First-principles data

Compound	Symmetry	System	Theory	Remark	Formation enthalpy [eV]
RbAg3CdC6N6	P312	neutral C vacancy, 34-atom cell, from the pure elements	r²SCAN+D3(BJ)	doubtful: it includes the strain energy of another functional's geometry	3.33